Computed values

crystal, symmetry, functional, DOS within ~0.4 eV of EF [states/eV per atom]
Zr2Ni12Si7, P-3, r²SCAN+rVV10, 0.496